Simulation summary

amorphous SiO2 layer between (0001)-oriented ruthenium electrodes with an additional 1.1 oxygen atoms per square nanometre, Nb on Si's site (2.5 Å into the amorphous SiO2 from the electrode's outer plane; nearest its centre are Nb at 0.0 Å, O at 1.8 Å and O at 1.9 Å) in a stack by PBEsol on r2SCAN geometries (remark: atoms' shifts narrowly missed their lab check; one small model of the interface) -> initial-state Ru 3d binding-energy shift caused by the defect (one atom 3.2 Å from the defect's centre) -0.02 eV, initial-state Si 2p binding-energy shift caused by the defect (one atom 3.3 Å from the defect's centre) 0.02 eV, initial-state Si 2p binding-energy shift caused by the defect (one atom 3.5 Å from the defect's centre) -0.03 eV, initial-state O 1s binding-energy shift caused by the defect (one atom 3.6 Å from the defect's centre) 0.14 eV, initial-state Ru 3d binding-energy shift caused by the defect (one atom 3.7 Å from the defect's centre) -0.02 eV, initial-state O 1s binding-energy shift caused by the defect (one atom 4.0 Å from the defect's centre) 0.08 eV